DFT results

- Zn2CaCs2S4 in C2/m: HSE06 shortest Zn nearest-neighbour distance 2.286 Å, distance from zinc to the furthest atom in its first coordination sphere 2.443 Å